DFT results

We ran HSE06 on r²SCAN geometries on a Zn atom (with a share of the trapped electrons; neighbours O at 1.88, 1.99 and 2.09 Å; nearest metal Zn at 2.49 Å; 1.83 Å from the defect) at an O vacancy (charge 0; the missing O was bonded to 1 Ga and 3 Zn; nearest metals Zn at 1.3 Å, Zn at 1.6 Å, Zn at 1.8 Å, Ga at 2.3 Å and Zn at 3.3 Å) in amorphous Ga-Zn-O with Ga:Zn = 1:5 (remark: such values missed their lab check; a learned potential made the glass) and found that its electric quadrupole interaction constant C_Q(⁶⁷Zn) is -15.0 MHz and its asymmetry parameter of the nuclear quadrupole interaction is 0.54.
We ran LAK on r²SCAN geometries on a Zn atom (bonded to 4 O; to 5 O without the defect; 2.27 Å from the defect) at an O vacancy (charge 0; the missing O was bonded to 3 In and 1 Zn; nearest metals In at 1.9 Å, In at 2.2 Å, Zn at 2.3 Å, In at 2.3 Å and Zn at 3.2 Å) in amorphous In-Ga-Zn-O (In:Ga:Zn = 4:2:3) (remark: such values missed their lab check; a learned potential made the glass; it may ionize in a larger cell) and found that its electric quadrupole interaction constant C_Q(⁶⁷Zn) is -24.6 MHz.
When a Zn atom (bonded to 4 O; 3.46 Å from the defect) at an O vacancy holding one H (charge +1; as H on metal; the missing O was bonded to 1 Ga and 2 Zn; nearest metals Zn at 1.8 Å, Zn at 2.6 Å, Ga at 3.5 Å, Zn at 3.6 Å and Zn at 3.6 Å) in InGaZnO4 with an amorphous structure is calculated with HSE06 on r²SCAN geometries (remark: such values missed their lab check; a learned potential made the glass; includes a lasting rearrangement of the glass), the electric quadrupole interaction constant C_Q(⁶⁷Zn) is -25.9 MHz.
When a Zn atom (bonded to 4 O at 1.95 to 2.05 Å) (the higher in coupling of 2 such) in amorphous In-Zn-O with In:Zn = 2:1 (defect-free, quenched sample 1) is calculated with DFT-r2SCAN (remark: such values missed their lab check; a learned potential made the glass), the electric quadrupole interaction constant C_Q(⁶⁷Zn) is 19.5 MHz and the asymmetry parameter of the nuclear quadrupole interaction is 0.85.
When a Zn atom (neighbours O at 1.92, 1.98, 2.01 and 2.03 Å; nearest metal Ga at 3.00 Å; 2.03 Å from the defect) at an O vacancy (charge +2; the missing O was bonded to 2 In and 1 Zn; nearest metals Zn at 2.0 Å, In at 2.3 Å, In at 2.6 Å, Ga at 3.2 Å and Zn at 3.3 Å) in amorphous In-Ga-Zn-O (In:Ga:Zn = 3:1:2) is calculated with LAK on r²SCAN geometries (remark: such values missed their lab check; a learned potential made the glass; the sign means little, as η is near 1), the electric quadrupole interaction constant C_Q(⁶⁷Zn) is -19.1 MHz and the asymmetry parameter of the nuclear quadrupole interaction is 0.97.
We ran LAK on r²SCAN geometries on a Zn atom (bonded to 4 O; 3.64 Å from the defect) at an O vacancy holding one H (charge +1; as H on metal; the missing O was bonded to 4 In; nearest metals In at 2.0 Å, In at 2.3 Å, In at 2.5 Å, In at 2.7 Å and In at 3.6 Å) in amorphous In-Ga-Zn-O (In:Ga:Zn = 2:1:1) (remark: such values missed their lab check; a learned potential made the glass) and found that its electric quadrupole interaction constant C_Q(⁶⁷Zn) is -15.5 MHz.
When a Zn atom (bonded to 5 O at 1.98 to 2.29 Å) in amorphous In-Ga-Zn-O (In:Ga:Zn = 1:1:2) (defect-free, quenched sample 1) is calculated with r²SCAN with semicore states (remark: such values missed their lab check; a learned potential made the glass; the sign means little, as η is near 1), the electric quadrupole interaction constant C_Q(⁶⁷Zn) is -19.1 MHz.
When a Zn atom (bonded to 5 O; 3.60 Å from the defect) at an O vacancy holding two H (charge 0; as two H on metals; the missing O was bonded to 1 In, 1 Ga and 2 Zn; nearest metals Ga at 1.8 Å, Zn at 1.8 Å, Zn at 2.5 Å, In at 2.9 Å and Zn at 3.5 Å) in amorphous In-Ga-Zn-O (In:Ga:Zn = 1:3:6) is calculated with DFT-r2SCAN (remark: such values missed their lab check; a learned potential made the glass; includes a lasting rearrangement of the glass), the electric quadrupole interaction constant C_Q(⁶⁷Zn) is 5.4 MHz and the asymmetry parameter of the nuclear quadrupole interaction is 0.66.